formula, symmetry, system, functional, remark, result
Sc2TeSe2, #71, point defect V_{Sc}, r2SCAN+rVV10 with HSE06 band edges, -, (1+/3−) transition level above the valence band 0.23 eV; (1+/3−) transition level below the conduction band 1.10 eV
La2GaN3, #15, point defect V_{Ga}, HSE06, further charges may be stable, (3+/3−) transition level above the valence band 1.25 eV; (3+/3−) transition level below the conduction band 1.37 eV